Computed values

Formula; Space group; Case; Theory; Remark; Result
ZrSiO4; I41/amd; Ga on Zr's site; DD-RSH-CAM; -; "nearest-neighbour Ga–O distance, charge state +1 1.93 Å; off-center distance of the Ga dopant, charge state +1 0.44 Å; nearest-neighbour Ga–O distance, charge state -1 2.06 Å; off-center distance of the Ga dopant, charge state -1 0.05 Å; nearest-neighbour Ga–O distance, charge state -3 2.33 Å; off-center distance of the Ga dopant, charge state -3 0.00 Å"
clean (0001) surface of cobalt; -; "C atom (in C2H5S; bonded to 3 H and C) of reacted EtSH (split into C2H5S (on Co) and H (on Co)), areal coverage of 1.19 per square nanometer"; PBEsol ΔSCF on r²SCAN+rVV10 geometries; "its lab check passed, but had no case like this; other products may be lower; the hole is probably overscreened in this small cell"; carbon 1s electron binding energy below the Fermi level after calibration against a single experimental peak 284.76 eV
thermal ALD of TiSi2 on Si-terminated C54-TiSi2(111) from Ti(CH3)2Cp2, then SiCl4, then H2; -; doses: 10 Pa for 2 s then 100 Pa for 10 s then 100 Pa for 10 s, with 5 s purges; a mean-field microkinetic model on r²SCAN+rVV10//rev-vdW-DF2 (worse than guessing on published processes); "this model missed its lab check; the model has no sink for the precursor's carbon, so any that stays limits growth; saturation is unsure, as dense layers rebuild the surface; no growth of TiSi2, with solid SiC favoured; that may be false, as this functional puts deposition too far uphill; not yet steady"; "net areal density of Si atoms added per cycle at 400 °C 0.012 atoms/nm²; net areal density of Ti atoms added per cycle at 400 °C -0.0070 atoms/nm²"
SiO₂/Si(001) stack (structure 3); -; "regular Si-Si bond with added H (charge 0; spin moment 1 μB; 0.5 Å into the Si from the interface; nearest its centre are Si at 0.7 Å, O at 1.3 Å and O at 1.9 Å) in a stack"; PBEsol on HSE06 geometries; "atoms' shifts narrowly missed their lab check; one small model of the interface; the passivant doesn't stay bonded at the defect; the named bond stays whole, and another breaks"; "Si 2p ΔBE due to the defect (initial state, single atom, r = 4.4 Å from the defect centre) 0.00 eV; defect-induced ΔE_B(Si 2p) (initial state, averaged over 2 atoms 4.5 Å from the defect center) 0.04 eV; defect-induced ΔE_B(O 1s) (initial state, averaged over 2 atoms 5.2 Å from the defect center) 0.01 eV; O 1s ΔBE due to the defect (initial state, single atom, r = 5.4 Å from the defect centre) -0.19 eV; Si 2p ΔBE due to the defect (initial state, single atom, r = 6.0 Å from the defect centre) 0.12 eV; O 1s ΔBE due to the defect (initial state, single atom, r = 6.2 Å from the defect centre) 0.20 eV"
amorphous HfO₂ with 6.7×10¹⁴ OH/cm²; -; "reaction [C4H10O3P]H* + Hf(OtBu)4 → [C4H10O3P]Hf(OtBu)3* + tBuOH (Hf(OtBu)4 = tetrakis(tert-butoxo)hafnium) at a full inhibitor layer of butylphosphonic acid (bound by BuPO3H2 + OH* → PC4H10O3* + H2O; 3.3 per nm²), at a gas pressure of 10 Pa, in a 1.19 nm² simulation cell"; transition-state theory on rev-vdW-DF2//r²SCAN+rVV10; "not checked against measurements; one patch of a glass that a learned potential made; with estimated vibrations"; "log10 k_r (reverse reaction, k_r in s⁻¹) at 250 °C 11.5; log10 of the reactive sticking coefficient at 250 °C -18.4"
initially bare Cu(111), after adsorbing 9.1 N per nm²; -; removal of one surface atom as Cu(g), 0.66 nm² cell; RPBE//r²SCAN+rVV10; "not checked against measurements; a rebuilt layer, which a real surface needn't reach; an upper bound; r2SCAN+rVV10's magnetism here may be an artefact"; energy required for removal at the least strongly held site found, any ligands being taken from the surface 3.11 eV
Nb2N; P-31m; Si migration by the vacancy mechanism, on Nb's site, paired with a vacancy of Nb; DFT (r2SCAN); "not checked against measurements; activation energies built on it missed their lab check"; "migration barrier in all three dimensions 3.27 eV; highest saddle-point energy for solute jumps, relative to the most stable solute–vacancy pair 3.05 eV"
amorphous InGaZnO₄ with a low mass density of 5.53 g cm⁻³; -; "O atom (bonded to 2 In and 1 Zn; 2.24 Å from the defect) at interstitial H (charge -1; as a hydroxyl; nearest metals In at 2.5 Å, In at 2.7 Å, Zn at 2.7 Å, In at 2.7 Å and In at 2.9 Å)"; LAK on r²SCAN geometries; "such values missed their lab check; a learned potential made the glass; metals trap two of the electrons, and in HSE06 such forms are almost never as stable as charge +1; includes a lasting rearrangement of the glass"; ¹⁷O C_Q 4.34 MHz
hydroxylated α-Al₂O₃(0001) surface with 15.3 bridging OH groups per nm²; -; ordered monolayer of the aminosilane C22H49NSi (O-H* + R-SiMe2(NMe2) → O-SiMe2R* + HNMe2, R = octadecyl), packing density 2.56 molecules/nm², 2 per supercell; rev-vdW-DF2; not checked against measurements; "ΔE_rxn per molecule (vs uncoated surface + gas, negative if favourable) -1.60 eV; grafting energy per unit area from the vapour onto the ungrafted surface (negative = favourable) -4.1 eV/nm²"
wurtzite AlN; P63mc; As on Al's site, charge +2, no free-carrier scattering, averaged over directions; r²SCAN + T-matrix and Boltzmann transport; "this method missed its lab check on dopants that give free carriers; the defect's scattering is probably a little low"; "lattice thermal conductivity at room temperature for a defect concentration of 1 × 10¹⁷ cm⁻³ 344 W m-1 K-1; κ_lat(300 K) at a defect concentration of 1×10¹⁸ cm⁻³ 340 W m-1 K-1; κ_L at room temperature with 1 × 10¹⁹ defects/cm³ 305 W m-1 K-1; lattice thermal conductivity (LTC) with 1 × 10^20 defects/cm^3 at room temperature 180 W m-1 K-1; lattice thermal conductivity κ_L (300 K, 1e21 defects/cm³) 64.4 W m-1 K-1"
W(110) with 0.9×10¹⁴ F/cm² on its terrace; -; etch step *WO + *F → WOF(g) (the W is an adatom, and takes F from the terrace), surface area of 1.13 nm² per cell; rev-vdW-DF2//r²SCAN+rVV10; "not checked against measurements; the open-shell product is less sure"; highest overall barrier between any state and a later state, with the desorption step counted 6.35 eV
gaseous InMe2(NH2); -; name: amidodimethylindium; ωB97X-D3(BJ); -; "stockholder (Hirshfeld) charge on In 0.63 e; Hirshfeld charge on each CH3 ligand -0.19 e; Hirshfeld fragment charge of the amide (NH2) ligand -0.25 e"